First-principles data

* Ga2Sc (Imma): PBE net magnetic moment 0.00 μB/atom
* LiTiO(PO4) (Aem2): r²SCAN net magnetic moment 0.00 μB/atom
* Pt3Zr3Th2 (Cmcm): r²SCAN net magnetic moment 0.00 μB/atom
* CsBaP7 (P21/m): r2SCAN+rVV10 net magnetic moment 0.00 μB/atom
* NbLaBa2O6 (P2_1/c): r²SCAN net magnetic moment 0.00 μB/atom
* GaNi2 (C2/m): r²SCAN net magnetic moment 0.00 μB/atom
* Ga2Be5Cu2Ni3 (I4mm): r²SCAN net magnetic moment 0.01 μB/atom
* LaRbO2 (R-3m): r²SCAN net magnetic moment 0.00 μB/atom
* Rb2TiF6 (P-3m1): r²SCAN net magnetic moment 0.00 μB/atom
* Fe2CoSe4 (C2/m): r²SCAN net magnetic moment 0.00 μB/atom
* ilmenite-type VCuO3 (R-3): r2SCAN+U net magnetic moment 0.00 μB/atom
* dicesium disulfide (Immm): r²SCAN net magnetic moment 0.00 μB/atom
* NbOCl2F (Cmcm): r2SCAN+rVV10 net magnetic moment 0.00 μB/atom
* RhRuGeAs3 (Pm): r²SCAN net magnetic moment 0.00 μB/atom
* VAgK2Se4 (Fddd): r2SCAN+rVV10 net magnetic moment 0.00 μB/atom
* Zn25CaOS25 (R3): r²SCAN net magnetic moment 0.00 μB/atom
* thallium cadmium chloride (Pnma): r2SCAN+rVV10 net magnetic moment 0.00 μB/atom
* GeSi6C7 (Cmc2_1): r²SCAN net magnetic moment 0.00 μB/atom
* CaBaLi2H6 (Cm): r²SCAN net magnetic moment 0.00 μB/atom
* potassium pentafluorotellurate (Pnma): r²SCAN net magnetic moment 0.00 μB/atom
* D022 Ni3Nb: r²SCAN net magnetic moment 0.00 μB/atom
* Au4ThCs (P6/mmm): r²SCAN net magnetic moment 0.00 μB/atom
* InCu2Hf2 (P4/mbm): r²SCAN net magnetic moment 0.00 μB/atom
* PtLu3 (Pnma): r²SCAN (remark: the magnetic order is undecided) net magnetic moment 0.06 μB/atom
* tin thiohypodiphosphate (Pc): r2SCAN+rVV10 net magnetic moment 0.00 μB/atom
* CsCeO2F (P4/mmm): r2SCAN+rVV10 net magnetic moment 0.00 μB/atom
* RhRuP (Pnma): PBEsol net magnetic moment 0.00 μB/atom
* Al2SeS (R3m): optB88-vdW net magnetic moment 0.00 μB/atom
* GdSeBr (Pmmn): r2SCAN+rVV10 net magnetic moment 0.00 μB/atom
* CsCl-type CaPd (Pm-3m): PBE net magnetic moment 0.00 μB/atom
* PdSb2F14 (P-1): r2SCAN+rVV10 net magnetic moment 0.00 μB/atom
* HfGaTe (P4/nmm): r2SCAN+rVV10 net magnetic moment 0.00 μB/atom